Relaxed structures from a DFT study of interstitial O at the C core of the 90° Shockley partial in SiC (F-43m)

They can include metastable forms and reference structures, such as a clean host or a free molecule. Learned potentials proposed many of the starting structures, and made any amorphous part.

The defect in the dipole's cell (C288OSi288, charge -1, net moment 1 μB), relaxed in r2SCAN:
577
Lattice="15.0888 -15.1411 0.0158 16.9147 15.1411 -0.0209 0 0 12.3218" pbc="T T T"
C 15.722 -12.926 0.029
Si 17.466 -12.284 0.023
C 12.06 -10.415 0.022
C 17.401 -10.396 0.013
Si 13.84 -9.78 0.017
C 8.442 -7.889 0.02
C 13.823 -7.884 0.011
Si 15.606 -7.256 0.007
Si 10.24 -7.247 0.007
C 15.636 -5.365 0.004
Si 22.7 -4.775 0.01
Si 6.603 -4.701 0.014
C 22.744 -2.904 0.013
C 27.863 -2.915 0.023
C 6.528 -2.807 0.011
Si 2.884 -2.198 0.023
Si 14.021 -2.197 -0.001
C 14.277 -0.313 -0.001
C 29.415 -0.338 0.018
Si 0.838 0.321 0.034
Si 27.618 0.258 0
Si 6.057 0.361 0.022
C 27.283 2.157 0.033
Si 23.541 2.728 0.032
Si 29.054 2.827 0.015
Si 12.821 2.905 -0.007
C 18.151 4.733 -0.006
C 23.548 4.665 0.015
C 12.865 4.772 -0.004
Si 25.353 5.317 0.005
Si 14.628 5.384 -0.004
Si 19.951 5.351 -0.004
C 19.968 7.25 -0.002
C 14.636 7.26 -0.001
Si 11.105 7.865 0.004
Si 16.401 7.891 -0.002
Si 21.759 7.876 0.002
C 11.086 9.723 0.025
C 16.367 9.775 0
C 21.735 9.781 -0.003
Si 12.833 10.365 0.003
Si 18.131 10.408 -0.001
C 18.042 12.296 0
Si 14.487 12.911 0.004
Si 24.508 -2.233 0.081
C 2.639 -0.31 0.051
Si 10.909 0.505 0.136
C 25.175 -0.467 0.671
Si 8.812 0.508 1.167
C 26.638 -0.487 1.413
C 20.035 -10.366 1.532
C 16.491 -7.885 1.547
C 21.777 -7.88 1.532
Si 18.26 -7.25 1.541
Si 23.548 -7.288 1.538
C 12.96 -5.354 1.549
C 18.285 -5.37 1.538
C 23.541 -5.445 1.543
Si 20.06 -4.752 1.533
Si 9.365 -4.665 1.511
Si 14.763 -4.731 1.545
C 20.13 -2.87 1.527
C 14.862 -2.838 1.546
C 9.407 -2.735 1.451
Si 21.906 -2.275 1.524
Si 11.331 -2.152 1.527
Si 16.675 -2.205 1.537
C 22.132 -0.382 1.456
C 16.889 -0.317 1.535
Si 18.696 0.314 1.513
C 3.27 2.229 1.544
C 13.641 2.223 1.535
C 18.941 2.202 1.528
C 8.449 2.322 1.466
Si 20.781 2.812 1.527
Si 4.988 2.905 1.521
Si 15.419 2.853 1.535
Si 10.199 2.952 1.521
C 15.493 4.74 1.536
C 20.84 4.713 1.539
C 26.244 4.66 1.546
C 10.22 4.8 1.532
Si 6.699 5.406 1.505
Si 11.989 5.389 1.536
Si 17.274 5.37 1.535
C 22.669 7.244 1.546
C 11.989 7.251 1.543
C 17.291 7.259 1.538
Si 13.749 7.88 1.542
Si 19.073 7.889 1.538
C 13.717 9.753 1.548
C 19.046 9.784 1.54
Si 15.467 10.398 1.543
Si 20.826 10.425 1.538
C 15.382 12.28 1.545
Si 17.12 12.93 1.542
C 16.912 14.821 1.549
C 13.065 -12.936 1.572
Si 14.823 -12.297 1.567
C 14.743 -10.406 1.557
Si 11.132 -9.809 1.56
Si 16.509 -9.772 1.552
C 11.129 -7.89 1.552
Si 12.927 -7.257 1.551
Si 7.546 -7.239 1.56
C 7.55 -5.303 1.551
Si 25.288 -4.818 1.591
C 3.834 -2.818 1.564
Si 26.967 -2.328 1.565
Si 5.616 -2.147 1.574
C 5.351 -0.258 1.621
C 11.748 -0.299 1.587
Si 3.497 0.343 1.578
Si 13.489 0.331 1.556
Si 30.197 0.31 1.556
C 24.37 2.11 1.633
Si 26.274 2.716 1.559
Si 22.655 5.317 1.555
C 25.253 -2.981 1.651
Si 23.903 0.234 1.793
C 9.088 -0.277 2.893
Si 8.599 -2.106 3.024
C 19.522 -0.334 3.049
Si 21.324 0.264 2.997
Si 27.422 0.257 3.027
Si 7.581 2.95 3.016
C 7.582 4.804 3.04
C 15.727 -12.926 3.105
Si 17.472 -12.286 3.102
C 12.053 -10.424 3.098
C 17.4 -10.402 3.092
Si 13.836 -9.785 3.095
Si 19.152 -9.76 3.082
C 8.442 -7.891 3.1
C 13.822 -7.888 3.09
C 19.131 -7.888 3.08
Si 15.605 -7.257 3.086
Si 20.894 -7.273 3.073
Si 10.235 -7.237 3.088
C 15.639 -5.367 3.083
C 20.896 -5.418 3.074
C 10.254 -5.306 3.074
Si 22.662 -4.848 3.07
Si 12.076 -4.706 3.089
Si 17.424 -4.735 3.077
Si 6.654 -4.643 3.097
C 22.659 -3.026 3.059
C 27.847 -2.9 3.115
C 12.155 -2.806 3.097
C 17.519 -2.848 3.074
C 6.65 -2.673 3.097
Si 2.876 -2.201 3.099
Si 14.011 -2.19 3.09
Si 19.308 -2.222 3.064
C 2.642 -0.309 3.101
C 14.274 -0.306 3.114
C 29.294 -0.336 3.059
Si 0.841 0.322 3.094
Si 10.858 0.349 3.09
Si 16.077 0.326 3.09
C 11.012 2.241 3.057
C 16.273 2.215 3.076
C 21.644 2.154 3.084
C 27.25 2.159 3.085
C 5.827 2.352 3.073
Si 18.075 2.845 3.071
Si 29.04 2.815 3.08
Si 12.786 2.859 3.071
C 12.845 4.739 3.075
C 18.154 4.738 3.075
C 23.544 4.674 3.121
Si 25.353 5.318 3.089
Si 9.344 5.405 3.067
Si 14.617 5.368 3.076
Si 19.954 5.359 3.078
C 14.629 7.249 3.08
C 9.339 7.256 3.072
C 19.977 7.264 3.079
Si 11.106 7.857 3.086
Si 16.398 7.885 3.079
Si 21.773 7.899 3.083
C 11.087 9.71 3.103
C 16.365 9.77 3.081
C 21.766 9.824 3.078
Si 12.828 10.366 3.093
Si 18.129 10.405 3.079
C 18.037 12.293 3.078
Si 14.468 12.917 3.077
Si 24.344 -2.352 3.178
Si 6.021 0.502 3.223
Si 23.518 2.749 3.155
C 23.813 -0.525 3.591
Si 8.109 0.513 4.255
C 22.287 -0.511 4.368
C 13.052 -12.936 4.639
Si 14.816 -12.302 4.641
C 14.74 -10.409 4.636
C 20.032 -10.363 4.631
Si 11.151 -9.79 4.639
Si 16.506 -9.775 4.632
C 11.139 -7.878 4.628
C 16.488 -7.887 4.627
C 21.776 -7.879 4.615
Si 12.934 -7.252 4.629
Si 18.256 -7.255 4.62
Si 23.546 -7.281 4.626
Si 7.545 -7.24 4.64
C 12.967 -5.354 4.623
C 18.279 -5.376 4.618
C 23.537 -5.428 4.627
C 7.55 -5.307 4.637
Si 20.051 -4.768 4.611
Si 9.363 -4.667 4.626
Si 14.77 -4.73 4.623
C 20.117 -2.893 4.605
C 3.816 -2.836 4.632
C 14.876 -2.841 4.622
C 9.4 -2.737 4.622
Si 21.887 -2.337 4.575
Si 26.954 -2.262 4.645
Si 16.688 -2.204 4.617
Si 5.58 -2.148 4.635
C 26.702 -0.37 4.627
C 16.923 -0.318 4.617
Si 13.421 0.344 4.647
Si 18.729 0.315 4.598
Si 30.168 0.31 4.608
C 3.261 2.228 4.631
C 13.629 2.226 4.617
C 18.938 2.205 4.611
C 8.44 2.324 4.551
Si 20.767 2.816 4.61
Si 4.983 2.911 4.625
Si 10.194 2.908 4.596
Si 15.416 2.852 4.614
C 15.49 4.739 4.617
C 20.837 4.718 4.62
C 26.277 4.7 4.627
C 10.216 4.773 4.604
Si 22.647 5.335 4.64
Si 6.7 5.403 4.591
Si 11.984 5.378 4.617
Si 17.272 5.368 4.616
C 11.988 7.241 4.622
C 17.29 7.257 4.619
C 22.665 7.254 4.628
Si 13.748 7.877 4.622
Si 19.071 7.886 4.62
C 13.718 9.75 4.627
C 19.041 9.778 4.618
Si 15.465 10.402 4.62
Si 20.819 10.417 4.618
C 15.379 12.288 4.616
Si 17.118 12.933 4.615
C 16.909 14.825 4.603
Si 25.295 -4.823 4.651
C 25.256 -2.957 4.678
Si 11.288 -2.154 4.652
C 5.173 -0.284 4.689
C 11.563 -0.267 4.695
Si 3.43 0.334 4.658
C 24.551 2.109 4.712
Si 26.353 2.793 4.651
Si 24.931 0.235 4.768
C 7.83 -0.284 5.963
Si 21.504 0.254 6.043
Si 19.332 -2.22 6.146
Si 8.32 -2.139 6.097
C 19.62 -0.338 6.095
C 29.375 -0.329 6.147
Si 16.079 0.325 6.147
C 21.685 2.154 6.12
C 5.879 2.258 6.149
Si 7.59 2.939 6.103
C 7.581 4.795 6.126
Si 9.345 5.396 6.143
C 9.34 7.252 6.149
C 15.718 -12.926 6.184
Si 17.463 -12.286 6.181
C 12.061 -10.416 6.18
C 17.399 -10.398 6.173
Si 13.84 -9.78 6.178
Si 19.149 -9.743 6.164
C 8.444 -7.89 6.181
C 13.824 -7.883 6.171
C 19.134 -7.871 6.161
Si 15.608 -7.254 6.169
Si 20.901 -7.257 6.156
Si 10.241 -7.247 6.17
C 15.641 -5.363 6.165
C 20.911 -5.389 6.156
C 10.27 -5.332 6.154
Si 22.678 -4.803 6.166
Si 6.603 -4.7 6.176
Si 12.086 -4.717 6.164
Si 17.428 -4.733 6.161
C 22.702 -2.933 6.153
C 27.843 -2.889 6.173
C 6.529 -2.807 6.172
C 12.188 -2.824 6.161
C 17.531 -2.844 6.157
Si 24.435 -2.387 6.215
Si 2.882 -2.197 6.181
Si 14.024 -2.196 6.161
O 24.458 -0.605 6.247
C 2.631 -0.309 6.204
C 14.28 -0.312 6.16
Si 0.825 0.321 6.182
Si 27.541 0.261 6.209
Si 6.057 0.361 6.183
C 16.27 2.214 6.154
C 27.284 2.165 6.177
C 11.069 2.351 6.152
Si 23.541 2.75 6.19
Si 18.075 2.844 6.15
Si 29.054 2.823 6.171
Si 12.82 2.906 6.157
C 18.151 4.734 6.157
C 23.553 4.672 6.173
C 12.865 4.772 6.159
Si 25.358 5.317 6.172
Si 14.628 5.385 6.158
Si 19.95 5.352 6.161
C 14.636 7.261 6.161
C 19.968 7.25 6.162
Si 11.107 7.861 6.161
Si 16.401 7.893 6.159
Si 21.758 7.88 6.168
C 11.085 9.72 6.171
C 16.367 9.777 6.16
C 21.735 9.784 6.161
Si 12.827 10.382 6.162
Si 18.131 10.41 6.159
C 18.04 12.298 6.157
Si 14.473 12.925 6.155
Si 10.907 0.506 6.299
Si 8.812 0.51 7.33
C 9.408 -2.735 7.612
C 22.195 -0.374 7.64
C 8.449 2.324 7.628
C 13.063 -12.935 7.727
Si 14.82 -12.298 7.725
C 14.745 -10.405 7.718
C 20.036 -10.363 7.692
Si 11.137 -9.813 7.723
Si 16.51 -9.771 7.713
C 11.131 -7.891 7.713
C 16.493 -7.883 7.708
C 21.779 -7.873 7.693
Si 12.929 -7.256 7.713
Si 23.549 -7.275 7.703
Si 7.547 -7.242 7.723
Si 18.262 -7.248 7.704
C 12.963 -5.353 7.71
C 18.29 -5.366 7.701
C 23.543 -5.423 7.704
C 7.551 -5.304 7.712
Si 25.3 -4.807 7.727
Si 9.366 -4.666 7.673
Si 14.767 -4.729 7.706
Si 20.066 -4.747 7.701
C 20.148 -2.864 7.693
C 25.274 -2.948 7.738
C 3.832 -2.816 7.724
C 14.869 -2.836 7.705
Si 21.928 -2.259 7.708
Si 11.332 -2.152 7.687
Si 16.687 -2.204 7.695
Si 26.98 -2.216 7.726
Si 5.614 -2.146 7.735
C 26.817 -0.408 7.708
C 11.748 -0.299 7.748
C 16.917 -0.317 7.68
Si 3.491 0.343 7.735
Si 13.49 0.331 7.716
Si 18.743 0.309 7.651
Si 30.189 0.306 7.707
C 24.415 2.054 7.719
C 3.268 2.23 7.703
C 13.642 2.224 7.697
C 18.955 2.198 7.681
Si 26.303 2.693 7.721
Si 20.798 2.797 7.684
Si 4.987 2.907 7.682
Si 15.42 2.854 7.696
Si 10.199 2.954 7.683
C 15.493 4.741 7.697
C 20.847 4.703 7.696
C 26.253 4.651 7.708
C 10.22 4.803 7.694
Si 22.661 5.309 7.72
Si 6.7 5.41 7.667
Si 11.988 5.393 7.697
Si 17.274 5.37 7.697
C 22.671 7.239 7.708
C 11.988 7.256 7.703
C 17.291 7.261 7.699
Si 13.748 7.887 7.7
Si 19.072 7.89 7.7
C 13.715 9.761 7.702
C 19.044 9.786 7.7
Si 15.464 10.406 7.699
Si 20.824 10.427 7.7
C 15.378 12.287 7.695
Si 17.116 12.933 7.696
C 16.91 14.823 7.695
C 5.347 -0.257 7.781
Si 24.058 0.182 7.81
C 9.088 -0.276 9.054
Si 19.155 -9.755 9.243
C 19.137 -7.881 9.242
Si 15.608 -7.256 9.248
Si 20.902 -7.259 9.237
Si 10.236 -7.239 9.249
C 15.641 -5.365 9.244
C 20.911 -5.399 9.239
C 10.254 -5.307 9.235
Si 22.679 -4.804 9.245
Si 12.076 -4.706 9.249
Si 17.426 -4.734 9.241
C 22.712 -2.964 9.244
C 17.523 -2.848 9.235
Si 14.014 -2.19 9.248
Si 19.315 -2.223 9.23
Si 8.598 -2.106 9.184
C 19.521 -0.337 9.202
Si 16.087 0.325 9.238
Si 21.324 0.267 9.167
Si 27.531 0.258 9.218
C 21.663 2.147 9.242
C 11.012 2.242 9.217
C 16.278 2.213 9.232
C 5.826 2.354 9.234
Si 18.082 2.84 9.226
Si 29.048 2.819 9.246
Si 12.786 2.861 9.231
Si 7.58 2.954 9.177
C 12.844 4.743 9.236
C 18.157 4.735 9.233
C 7.583 4.809 9.201
Si 9.344 5.412 9.228
Si 14.617 5.371 9.236
Si 19.958 5.353 9.236
C 9.34 7.266 9.233
C 14.628 7.251 9.239
C 19.978 7.26 9.238
Si 11.105 7.875 9.243
Si 16.396 7.888 9.239
Si 21.774 7.894 9.243
C 16.363 9.773 9.239
C 21.765 9.822 9.239
Si 12.83 10.386 9.246
Si 18.127 10.408 9.239
C 18.034 12.296 9.236
Si 14.481 12.931 9.239
C 15.725 -12.926 9.265
Si 17.471 -12.285 9.263
C 12.063 -10.419 9.261
C 17.402 -10.399 9.253
Si 13.84 -9.782 9.257
C 8.444 -7.896 9.26
C 13.826 -7.885 9.251
Si 6.654 -4.644 9.258
C 27.858 -2.893 9.262
C 12.157 -2.806 9.256
C 6.649 -2.673 9.257
Si 24.463 -2.348 9.319
Si 2.874 -2.199 9.258
C 2.639 -0.307 9.259
C 14.281 -0.306 9.267
C 29.391 -0.325 9.258
Si 0.838 0.321 9.251
Si 10.859 0.35 9.25
C 27.277 2.167 9.258
Si 23.561 2.687 9.307
C 23.56 4.638 9.267
Si 25.361 5.306 9.25
C 11.085 9.735 9.254
C 24.366 -0.541 9.427
Si 6.018 0.503 9.382
Si 8.108 0.514 10.414
C 23.477 -0.54 10.626
C 22.029 -0.458 10.706
C 8.44 2.325 10.711
C 13.06 -12.934 10.814
Si 14.82 -12.299 10.807
C 14.743 -10.407 10.799
C 20.034 -10.36 10.793
Si 11.153 -9.787 10.8
Si 16.508 -9.773 10.793
C 11.141 -7.876 10.79
C 16.489 -7.887 10.788
C 21.781 -7.872 10.776
Si 12.934 -7.251 10.789
Si 18.258 -7.254 10.782
Si 23.549 -7.266 10.788
Si 7.545 -7.244 10.798
C 12.967 -5.353 10.784
C 18.279 -5.379 10.781
C 23.548 -5.413 10.792
C 7.55 -5.309 10.796
Si 20.052 -4.766 10.779
Si 25.306 -4.797 10.826
Si 9.362 -4.668 10.786
Si 14.768 -4.731 10.783
C 20.112 -2.902 10.776
C 3.814 -2.836 10.792
C 14.872 -2.842 10.781
C 9.4 -2.737 10.782
Si 21.886 -2.326 10.78
Si 26.994 -2.257 10.804
Si 11.288 -2.154 10.811
Si 16.682 -2.206 10.775
Si 5.579 -2.148 10.795
C 26.853 -0.382 10.806
C 5.171 -0.284 10.849
C 16.912 -0.32 10.772
Si 3.428 0.334 10.819
Si 13.425 0.343 10.804
Si 18.711 0.313 10.755
Si 30.215 0.31 10.787
C 3.261 2.229 10.793
C 13.63 2.225 10.776
C 18.94 2.202 10.768
Si 15.418 2.85 10.771
Si 20.774 2.809 10.77
Si 26.355 2.788 10.805
Si 4.983 2.912 10.786
Si 10.194 2.909 10.755
C 15.49 4.738 10.775
C 20.839 4.713 10.777
C 26.286 4.703 10.792
C 10.216 4.775 10.763
Si 22.655 5.313 10.792
Si 6.702 5.409 10.752
Si 11.982 5.384 10.776
Si 17.274 5.366 10.774
C 22.668 7.241 10.784
C 11.985 7.252 10.781
C 17.289 7.257 10.777
Si 13.747 7.879 10.78
Si 19.071 7.885 10.778
C 13.718 9.749 10.782
C 19.04 9.778 10.778
Si 15.466 10.401 10.781
Si 20.818 10.417 10.778
C 15.385 12.285 10.781
Si 17.123 12.933 10.78
C 16.939 14.825 10.783
C 25.303 -2.957 10.857
C 11.566 -0.267 10.854
C 24.577 2.11 10.871
Si 25.06 0.201 11.136
C 7.83 -0.284 12.123
Si 19.151 -9.74 12.325
C 19.138 -7.868 12.323
Si 20.907 -7.25 12.317
C 20.924 -5.381 12.319
C 10.269 -5.332 12.315
Si 12.085 -4.717 12.324
Si 17.422 -4.736 12.32
C 12.186 -2.824 12.321
C 17.513 -2.849 12.318
Si 19.305 -2.223 12.309
Si 8.32 -2.14 12.257
C 19.52 -0.336 12.295
Si 16.073 0.323 12.308
Si 21.335 0.269 12.265
C 16.269 2.212 12.313
C 21.658 2.157 12.299
C 5.879 2.257 12.309
C 11.069 2.351 12.311
Si 18.073 2.842 12.309
Si 7.59 2.939 12.263
C 7.581 4.795 12.286
Si 9.345 5.396 12.302
C 9.341 7.249 12.307
